InScO3 (space group P3m1) / DFT-r2SCAN (remark: doubtful: it includes the strain energy of another functional's geometry) / heat of formation -2.63 eV atom⁻¹
ScGaAlInO6 (space group R3) / DFT-PBE / heat of formation -2.39 eV atom⁻¹
WS2 (space group P63/mmc) / SevenNet-l3i5+D3(BJ) (machine-learned potential) / heat of formation -0.97 eV atom⁻¹; vs measured: formation enthalpy -259.41 kJ/mol (298 K)
D022 HfAl3 / LAK / heat of formation -0.40 eV atom⁻¹
NbPt3SSe7 (space group P3m1) / rev-vdW-DF2 / heat of formation -0.50 eV atom⁻¹
ordered Ta1.5Nb0.5O5 (space group Pmm2) / DFT-PBE / heat of formation -2.74 eV atom⁻¹
ZnSiN2 (space group P3m1) / DFT-r2SCAN (remark: doubtful: it includes the strain energy of another functional's geometry) / heat of formation -0.60 eV atom⁻¹
ordered Sn0.5Ge1.5SiN4 (space group Pm) / DFT-PBEsol / heat of formation -0.39 eV atom⁻¹